{"compound": "Ti2Pd5Cu", "space_group": "I4/mmm", "method": "PBEsol", "magnetization M [μB/atom]": 0.1}